[phonons at Γ and the response to a field (r2SCAN+rVV10)] Al₂GeTe (space group I-42d, No. 122): static permittivity, as AMSET was given it = 12.3, polar phonon's effective energy = 36 meV
[phonons at Γ and the response to a field (r2SCAN)] HgCd2S3 (space group Cc), temperature: 300, bands: hse06, carriers: electrons, doping: 18: static permittivity, as AMSET was given it = 12.5, polar phonon's effective energy = 26 meV
[phonons at Γ and the response to a field (r2SCAN+U)] Ca4Ag2O7 (space group P21/c): static permittivity, as AMSET was given it = 17.5, polar phonon's effective energy = 45 meV
[phonons at Γ and the response to a field (r2SCAN)] Na2PtO2 (space group Immm): static permittivity, as AMSET was given it = 8.1, polar phonon's effective energy = 41 meV
[phonons at Γ and the response to a field (r2SCAN)] Cd₄ZnSe₅ (space group R3m, No. 160): static permittivity, as AMSET was given it = 10.2, polar phonon's effective energy = 26 meV
[phonons at Γ and the response to a field (r2SCAN)] Cu₂BeSiTe₄ (space group I-42m, No. 121): static permittivity, as AMSET was given it = 12.1, polar phonon's effective energy = 39 meV
[phonons at Γ and the response to a field (r2SCAN+rVV10)] Na₂ZnSe₂ (space group Ibam, No. 72): static permittivity, as AMSET was given it = 10.2, polar phonon's effective energy = 27 meV
[phonons at Γ and the response to a field (r2SCAN+rVV10)] GeSeS (space group P2₁/c, No. 14): static permittivity, as AMSET was given it = 7.4, polar phonon's effective energy = 32 meV
[phonons at Γ and the response to a field (r2SCAN+rVV10)] NaInS₂ (space group R-3m, No. 166): static permittivity, as AMSET was given it = 13.1, polar phonon's effective energy = 38 meV
[phonons at Γ and the response to a field (r2SCAN)] RhSbSe (space group P2₁3, No. 198): static permittivity, as AMSET was given it = 24.9, polar phonon's effective energy = 26 meV
[phonons at Γ and the response to a field (r2SCAN)] lanthanum indium oxide (LaInO₃) (space group P6₃cm, No. 185): static permittivity, as AMSET was given it = 14.3, polar phonon's effective energy = 60 meV
[phonons at Γ and the response to a field (r2SCAN+rVV10)] CuSe₃Br (space group Pmna, No. 53): static permittivity, as AMSET was given it = 10.0, polar phonon's effective energy = 13 meV
[phonons at Γ and the response to a field (r2SCAN)] ZrSnSe₄ (space group P-3m1, No. 164), temperature: 900, bands: hse06, carriers: electrons, doping: 19: static permittivity, as AMSET was given it = 26.9, polar phonon's effective energy = 27 meV
[phonons at Γ and the response to a field (r2SCAN+rVV10)] Ag₂CdSiTe₄ (space group I-42m, No. 121), temperature: 300, bands: hse06, carriers: holes, doping: 19: static permittivity, as AMSET was given it = 11.7, polar phonon's effective energy = 18 meV
[phonons at Γ and the response to a field (r2SCAN+rVV10)] Zn4SeS3 (space group Pmm2), temperature: 600, bands: hse06, carriers: holes, doping: 19: static permittivity, as AMSET was given it = 8.7, polar phonon's effective energy = 40 meV
[phonons at Γ and the response to a field (r2SCAN+rVV10)] Ba3In2P4 (space group C2/c): static permittivity, as AMSET was given it = 18.2, polar phonon's effective energy = 26 meV
[phonons at Γ and the response to a field (r2SCAN+rVV10)] AgGa₅Te₈ (space group P-42m, No. 111): static permittivity, as AMSET was given it = 12.6, polar phonon's effective energy = 21 meV
[phonons at Γ and the response to a field (r2SCAN+rVV10)] Ce₃Pt₃Sb₄ (space group I-43d, No. 220): static permittivity, as AMSET was given it = 48.7, polar phonon's effective energy = 14 meV
[phonons at Γ and the response to a field (r2SCAN)] Rb₂SiS₃ (space group C2/m, No. 12): static permittivity, as AMSET was given it = 6.9, polar phonon's effective energy = 19 meV
[phonons at Γ and the response to a field (r2SCAN+rVV10)] PbTeO3 (space group P41): static permittivity, as AMSET was given it = 22.1, polar phonon's effective energy = 33 meV
[phonons at Γ and the response to a field (r2SCAN+rVV10)] Be₅Te₃Se₂ (space group I-4m2, No. 119): static permittivity, as AMSET was given it = 8.1, polar phonon's effective energy = 63 meV
[phonons at Γ and the response to a field (r2SCAN)] Al₂MoO₆ (space group P4₂/mnm, No. 136): static permittivity, as AMSET was given it = 25.1, polar phonon's effective energy = 88 meV
[phonons at Γ and the response to a field (r2SCAN+rVV10)] Zn2TeS (space group R3m): static permittivity, as AMSET was given it = 10.1, polar phonon's effective energy = 33 meV
[phonons at Γ and the response to a field (r2SCAN)] orthorhombic silver indium disulfide, temperature: 600, bands: hse06, carriers: electrons, doping: 19: static permittivity, as AMSET was given it = 9.4, polar phonon's effective energy = 33 meV
[phonons at Γ and the response to a field (r2SCAN+U)] scheelite SrWO4 (space group I41/a): static permittivity, as AMSET was given it = 8.7, polar phonon's effective energy = 44 meV
[phonons at Γ and the response to a field (r2SCAN+U)] CuVO3 (space group P-1), temperature: 600, bands: hse06, carriers: electrons, doping: 19: static permittivity, as AMSET was given it = 10.4, polar phonon's effective energy = 43 meV
[phonons at Γ and the response to a field (r2SCAN)] tetragonal silicon(IV) sulfide: static permittivity, as AMSET was given it = 7.1, polar phonon's effective energy = 53 meV
[phonons at Γ and the response to a field (r2SCAN+rVV10)] Be2Sn2AsP3 (space group C2): static permittivity, as AMSET was given it = 12.1, polar phonon's effective energy = 37 meV
[phonons at Γ and the response to a field (r2SCAN)] alpha-BIBO: static permittivity, as AMSET was given it = 8.6, polar phonon's effective energy = 56 meV
[phonons at Γ and the response to a field (r2SCAN)] Cu₂GaAlSe₄ (space group I-4, No. 82): static permittivity, as AMSET was given it = 10.2, polar phonon's effective energy = 33 meV
[phonons at Γ and the response to a field (r2SCAN)] Lu2UO6 (space group P2/c), temperature: 900, bands: hse06, carriers: electrons, doping: 19: static permittivity, as AMSET was given it = 24.8, polar phonon's effective energy = 64 meV
[phonons at Γ and the response to a field (r2SCAN)] CaMg2Bi2 (space group P-3m1): static permittivity, as AMSET was given it = 17.1, polar phonon's effective energy = 24 meV